At the r2SCAN+D4 level, NbO2Cl (niobium dioxide chloride) in Pnma shows a frequency of the lowest-lying optical mode of 18 cm-1, a highest zone-centre phonon wavenumber with the longitudinal-optical (LO) correction of 948 cm-1, a summed width of the hyperbolic frequency windows of 610 cm-1 and an ω_min of the polar optical modes of 207 cm-1.
According to r2SCAN+rVV10, TaO2Br (tantalum dioxybromide) in Cmcm has a frequency of the lowest-lying optical mode of 50 cm-1 and a highest zone-centre phonon wavenumber with the longitudinal-optical (LO) correction of 882 cm-1.
According to r2SCAN+rVV10, C2HfN2S3 in C2/m has a frequency of the lowest-lying optical mode of 33 cm-1, a highest zone-centre phonon wavenumber with the longitudinal-optical (LO) correction of 2155 cm-1, a summed width of the hyperbolic frequency windows of 420 cm-1 and an ω_min of the polar optical modes of 46 cm-1.
At the r2SCAN+D4 level, NbOCl2 (niobium oxide dichloride) in C2 shows a frequency of the lowest-lying optical mode of 103 cm-1, a highest zone-centre phonon wavenumber with the longitudinal-optical (LO) correction of 881 cm-1, a summed width of the hyperbolic frequency windows of 470 cm-1 and an ω_min of the polar optical modes of 103 cm-1.
At the r2SCAN+rVV10 level, HgAl2S4 in I-4 shows a frequency of the lowest-lying optical mode of 64 cm-1, a highest zone-centre phonon wavenumber with the longitudinal-optical (LO) correction of 497 cm-1 and a summed width of the hyperbolic frequency windows of 82 cm-1.
At the r2SCAN+rVV10 level, UB2O6 (uranyl metaborate) in C2 shows a frequency of the lowest-lying optical mode of 75 cm-1, a highest zone-centre phonon wavenumber with the longitudinal-optical (LO) correction of 1574 cm-1, a summed width of the hyperbolic frequency windows of 575 cm-1 and an ω_min of the polar optical modes of 136 cm-1.
At the r²SCAN level, Na3Li4Cu18 intermetallic in P4/mmm shows a frequency of the lowest-lying optical mode of 22 cm-1, an ω_max(Γ) without LO-TO splitting of 466 cm-1 and an in-phase vibration frequency of Na and its periodic replicas of 81 cm-1.
At the r²SCAN level, YCu5Sn intermetallic in Pnma shows a frequency of the lowest-lying optical mode of 61 cm-1, an ω_max(Γ) without LO-TO splitting of 282 cm-1 and an in-phase vibration frequency of Y and its periodic replicas of 133 cm-1.
At the r2SCAN+rVV10 level, H4I3NNa2 in Cm shows a frequency of the lowest-lying optical mode of 36 cm-1, a highest zone-centre phonon wavenumber with the longitudinal-optical (LO) correction of 3495 cm-1 and an in-phase vibration frequency of Na and its periodic replicas of 116 cm-1.
According to r2SCAN+rVV10, KCuSe (potassium copper selenide) in P63/mmc has a frequency of the lowest-lying optical mode of 54 cm-1, a highest zone-centre phonon wavenumber with the longitudinal-optical (LO) correction of 218 cm-1 and a summed width of the hyperbolic frequency windows of 63 cm-1.
At the r2SCAN+rVV10 level, GeBr2 (germanium dibromide) in P-3 shows a frequency of the lowest-lying optical mode of 20 cm-1 and a highest zone-centre phonon wavenumber with the longitudinal-optical (LO) correction of 227 cm-1.
At the r2SCAN+rVV10 level, TlScTe2 in R-3m shows a frequency of the lowest-lying optical mode of 45 cm-1, a highest zone-centre phonon wavenumber with the longitudinal-optical (LO) correction of 250 cm-1 and an in-phase vibration frequency of Tl and its periodic replicas of 46 cm-1.